DFT results

amorphous InGaZnO4 surface with 6.9 OH groups per nm², band of the scissor of SiH2 bonded to two O (mixed with the bend of OH bonded to Ga and In; one mode per cell) at the reacting site after the step O-SiH2(NEt2)* + H2O → O-SiH2(OH)* + HNEt2 (earlier: SiH2(NEt2)2 binds at O-H and loses NEt2 as HNEt2), 1.2 nm² cell by r2SCAN+rVV10 (remark: one small patch, and a learned potential made the glass; the product may have lower forms) -> contrib. of named motion to band 72 %
β-Si3N4(0001) with surface densities of 6.0 nm⁻² for NH2 and 6.0 nm⁻² for NH, band of the rock of NH2 bonded to Hf and Si (one mode per cell) at the reacting site after the step N-HfCl3* + NH3 → N-HfCl2(NH2)* + HCl (earlier: HfCl4 binds at N-H and loses Cl as HCl), 1.5 nm² cell by r2SCAN+rVV10 (remark: the product may have lower forms; less sure, as it couples to atoms that were held) -> contrib. of named motion to band 25 %
α-cristobalite SiO2(101) surface with 4.9 single silanol groups per nm², band of the bend of CH bonded to two C (mixed with the rock of CH3 bonded to O; the 2nd highest in wavenumber of 8 such; 2 modes per cell) at the reacting site after the step O-H* + SiPh(OMe)3 → O-SiPh(OMe)2* + MeOH, 1.6 nm² cell by r2SCAN+rVV10 (remark: the product may have lower forms) -> contrib. of named motion to band 66 %